DFT results

Within r2SCAN on HSE06 geometries, interstitial H next to a C substitutional on B in h-BN (at the measured lattice, charge +1, spin 1/2, about C3v symmetry, nucleus: B with 3 N at 1.43 to 1.47 Å, 2.9 Å from the atom with the most spin, mean of 6 alike) (remark: this charge is never the stable one) is found to have a ¹¹B nuclear quadrupole coupling eQV_zz/h of 3.59 MHz and a ∫(ρ↑ − ρ↓) dV over the atom's Voronoi cell of -0.001 electrons.